Calculated properties

cubic MgZnIn₄O₈ (space group F-43m, No. 216) by PBE -> volume 13.2 Å^3/atom
tetragonal Ba₂SnZrO₆ (space group P4/mmm, No. 123) by MACE-MPA-0 (machine-learned potential) -> volume 15.0 Å^3/atom